First-principles data

methylated amorphous SiO2 (a model of SiOCH), with 2.8 Si-CH3 and 1.4 OH per nm², carrying the product of O-H* + Mo(C6H6)2 → O-Mo(C6H6)(C6H6·H)*, H2 adsorbed, slab cell with a surface area of 1.45 nm²; transition-state theory on ωB97M-V//r2SCAN+rVV10 (remark: not checked against measurements; one patch of a glass that a learned potential made; the slab may have a lower form); log10 of the rate constant of molecular desorption in s⁻¹ (150 °C): 12.7; log10 of the rate constant of molecular desorption in s⁻¹ (250 °C): 12.7; log10 of the rate constant of molecular desorption in s⁻¹ (350 °C): 12.6; log10 of the rate constant of molecular desorption in s⁻¹ (450 °C): 12.6
bare Ru(0001), bis(cyclopentadienyl)dimethylhafnium adsorbed on a full inhibitor layer of aniline (bound by aniline → C6H6N* + ½ H2; 1.9 per nm²), 1.57 nm² cell; r2SCAN+rVV10; shortest distance from the molecule's H to the surface's Ru: 2.14 Å; height of the precursor's Hf above the undisturbed layer's top heavy atom: 2.7 Å; net Bader charge of the adsorbed molecule: 0.03 e
aminated monoclinic HfO2(001), with 3.8 bridging NH2 and 3.8 bridging OH per nm², reaction N-H* + HfCl4 → N-HfCl3* + HCl at a full inhibitor layer of aniline (bound by aniline + NH2* → C6H6N* + NH3; 3.8 per nm²), less one molecule per cell,, 1.06 nm² cell, gas at 10 Pa; transition-state theory on r2SCAN+rVV10 (remark: not checked against measurements; the slab has a lower form; with estimated vibrations); log10 of the net rate per site in s⁻¹, ignoring competing reactions (150 °C): -3.1; log10 of the net rate per site in s⁻¹, ignoring competing reactions (250 °C): 0.0; log10 of the net rate per site in s⁻¹, ignoring competing reactions (350 °C): 2.1
pristine W(110), reaction Hf(NMe2)4 → Hf(NMe2)3* + NMe2* (Hf(NMe2)4 = tetrakis(dimethylamido)hafnium) at a full inhibitor layer of 1-hexene (bound by BuCHCH2 → C6H11* + ½ H2; 3.4 per nm²), A = 1.48 nm², P = 10 Pa; transition-state theory on rev-vdW-DF2//r2SCAN+rVV10 (remark: not checked against measurements; from a constrained structure, not a true saddle; with estimated vibrations); log10 of the rate constant of the reaction from the adsorbed state in s⁻¹ (250 °C): -28.7
bare TiN(100) surface, H2 adsorbed on a full inhibitor layer of N,N-dimethylaniline (bound by PhNMe2 → C8H10N* + ½ H2; 2.2 per nm²), slab cell with a surface area of 1.78 nm²; rev-vdW-DF2//r2SCAN+rVV10 (remark: r2SCAN+rVV10 missed its lab check on layers' densities and losses); molecular adsorption energy (negative if bound): -0.08 eV
pristine Cu(110), reaction MoCl5 → MoCl5* (between the inhibitors) at a full inhibitor layer of aniline (bound by aniline → C6H6N* + ½ H2; 3.7 per nm²), A = 1.08 nm², P = 10 Pa; transition-state theory on r2SCAN+rVV10 (remark: not checked against measurements; each molecule is taken to wait as the bound ion; from a constrained structure, not a true saddle; the adsorbed precursor is ionized, so this holds only at about one per cell; the top may be a constrained point on the way into the layer; with estimated vibrations); Arrhenius activation energy of the reaction from the adsorbed state (400 °C): 0.40 eV; log10 of the prefactor of the reaction from the adsorbed state in s⁻¹ (400 °C): 12.2; log10 of the rate constant of the reaction from the adsorbed state in s⁻¹ (400 °C): 9.2; log10 of the forward rate per site in s⁻¹, ignoring the reverse reaction (400 °C): 4.1
pristine Mo(110), MoCl5 adsorbed on a full inhibitor layer of (dimethylamino)dimethyl(octyl)silane (bound by SiMe2(nOct)(NMe2) → SiC12H28N* + ½ H2; 2.6 per nm²), slab cell with a surface area of 1.54 nm²; transition-state theory on r2SCAN+rVV10 (remark: not checked against measurements; each molecule is taken to wait as the bound ion; the adsorbed precursor is ionized, so this holds only at about one per cell; with estimated vibrations); Arrhenius activation energy of molecular desorption (400 °C): 2.27 eV; log10 of the prefactor of molecular desorption in s⁻¹ (400 °C): 16.8; log10 of the rate constant of molecular desorption in s⁻¹ (250 °C): -5.1; log10 of the rate constant of molecular desorption in s⁻¹ (400 °C): -0.2; log10 of the rate constant of molecular desorption in s⁻¹ (550 °C): 2.9
amorphous Al$_{2}$O$_{3}$ surface with an OH density of 7.2 nm⁻², reaction SiMe2(NMe2)2 → SiMe2(NMe2)* + NMe2* (with one of the surface's OH pulled off it and onto the Si in the product's settled form, so that the unit has no bond to the surface; SiMe2(NMe2)2 = bis(dimethylamino)dimethylsilane), A = 1.11 nm², P = 10 Pa; transition-state theory on rev-vdW-DF2//r2SCAN+rVV10 (remark: this method missed its lab check on sticking probabilities; a product has no bond to the surface, and might desorb; one patch of a glass that a learned potential made; other bonds change too; the product can fall back, so it assumes a further step that takes 1 s; the saddle covers only part of the step; the slab has a lower form; with estimated vibrations); log10 of the net rate per site in s⁻¹, ignoring competing reactions (150 °C): -11.9; log10 of the net rate per site in s⁻¹, ignoring competing reactions (250 °C): -10.6; log10 of the net rate per site in s⁻¹, ignoring competing reactions (350 °C): -9.8; log10 of the net rate per site in s⁻¹, ignoring competing reactions (450 °C): -9.8
amorphous Si3N4 with 4.3 NH2 and 4.3 NH per nm², reaction C4H7O2* + H2O → nPrCOOH + OH* at a full inhibitor layer of butanoic acid (bound by nPrCOOH + NH2* → C4H7O2* + NH3; 4.3 per nm²), 1.16 nm² cell; r2SCAN+rVV10 (remark: its edge-sharing tetrahedra may be unusually reactive; one patch of a glass that a learned potential made; the slab has a lower form); length of the new O-Si bond in the product: 1.64 Å